formula	space group	case	method	remark	result
Ba2YWO6	C2/m	-	r2SCAN+U	-	mean phonon frequency (Ba) 94 cm-1; mean phonon frequency (Y) 210 cm-1; mean phonon frequency (W) 187 cm-1; mean phonon frequency (O) 366 cm-1
GeAsP	P21	holes	HSE06 with spin–orbit coupling	-	Seebeck coefficient at 600 K (doping 1e+18 per cm³) 638 μV/K; Seebeck coefficient at 600 K (doping 1e+19 per cm³) 441 μV/K; Seebeck coefficient at 600 K (doping 1e+20 per cm³) 252 μV/K; Seebeck coefficient at 600 K (doping 1e+21 per cm³) 95 μV/K
AlGaTe3	Cc	-	r2SCAN with spin–orbit coupling	The undoped crystal's own electrons and holes change the coefficient by 10 μV/K or more up to 10¹⁸ per cm³ at 900 K, and the second set's often at heavier doping and lower temperature too. Those values hang on the gap, and on giving electrons and holes the same relaxation time. r2SCAN usually makes a gap too narrow. HSE06 gives these bands a gap of 1.23 eV	undoped conductivity over relaxation time (best conducting, 600 K) 0.0017 ×10¹⁸ per Ω m s; undoped conductivity over relaxation time (best conducting, 900 K) 0.051 ×10¹⁸ per Ω m s; undoped conductivity over relaxation time (second, 600 K) 0.00087 ×10¹⁸ per Ω m s; undoped conductivity over relaxation time (second, 900 K) 0.027 ×10¹⁸ per Ω m s; undoped conductivity over relaxation time (third, 600 K) 0.00071 ×10¹⁸ per Ω m s; undoped conductivity over relaxation time (third, 900 K) 0.021 ×10¹⁸ per Ω m s
YCu2ScTe4	P2/m	-	HSE06 with spin–orbit coupling	-	undoped conductivity over relaxation time (best conducting, 300 K) 0.00011 ×10¹⁸ per Ω m s; undoped conductivity over relaxation time (best conducting, 600 K) 0.034 ×10¹⁸ per Ω m s; undoped conductivity over relaxation time (best conducting, 900 K) 0.29 ×10¹⁸ per Ω m s; undoped conductivity over relaxation time (second, 300 K) 4.7e-05 ×10¹⁸ per Ω m s; undoped conductivity over relaxation time (second, 600 K) 0.017 ×10¹⁸ per Ω m s; undoped conductivity over relaxation time (second, 900 K) 0.17 ×10¹⁸ per Ω m s